Computed values

When tetragonal ScNiPt₂ (P4/mmm) is calculated with r²SCAN, the E_f is -0.94 eV per atom.
When orthorhombic NiAlGe₂ (Pnma) is calculated with r²SCAN, the theoretical density is 6.10 g/cm³, the energy relative to the most stable decomposition products is 365 meV atom⁻¹, the crystal binding energy relative to isolated atoms is 3.97 eV per atom and the density of states at the Fermi energy is 0.40 per eV per atom.